Within DFT-PBEsol, an AlCuNiZn(110) slab [P4mm] (slab thickness = 8.2 Å) is found to have a surface energy of 1.6 J/m2.

an O6ScSr2Zr(010) slab [P21/c] (slab thickness = 11.6 Å) was studied in MACE-MPA-0 (machine-learned potential), where its surface energy equals 0.7 J/m2.

Within vdW-DF-C09, a Bi2Ir(001) slab [C2/m] (slab thickness = 17.5 Å) (remark: doubtful: it includes the strain energy of another functional's geometry) is found to have a surface energy of 0.9 J/m2.

Within MACE-MPA-0 (machine-learned potential), an Au2NbZn3(101) slab [P4/mmm] (slab thickness = 11.1 Å) is found to have a surface energy of 1.0 J/m2.

an AuIn8Pd6(0001) slab [R-3] (slab thickness = 11.0 Å) was studied in PET-OMat-S (machine-learned potential), where its surface energy equals 0.7 J/m2.

Within DFT-r2SCAN, an Al6Cu3Rh(11-20) slab [P3m1] (slab thickness = 4.1 Å) is found to have a surface energy of 1.4 J/m2.

Within DFT-PBEsol, the (110) surface of ScZr4Ru5 [P4/mmm] (4.6 Å film) is found to have a surface energy of 2.2 J/m2.

Within DFT-PBEsol, a ScTeY(100) slab [P4/nmm] (slab thickness = 8.4 Å) is found to have a surface energy of 1.0 J/m2.

Within DFT-r2SCAN, an Ag2Ba4N(010) slab [P21/m] (slab thickness = 3.8 Å) (remark: doubtful: the cells may differ in a second way, such as a distortion that only some of them made, so their differences needn't come from the stated change) is found to have a surface energy of 0.4 J/m2.

Within DFT-PBEsol, a Cu2P2Th(11-20) slab [P-3m1] (slab thickness = 4.0 Å) is found to have a surface energy of 1.1 J/m2.

a SbTeY2(11-20) slab [R-3m] (slab thickness = 6.5 Å) was studied in DFT-r2SCAN, where its surface energy equals 1.0 J/m2.

a Pd3RuSc4(110) slab [P4/mmm] (slab thickness = 4.5 Å) was studied in DFT-r2SCAN, where its surface energy equals 1.5 J/m2.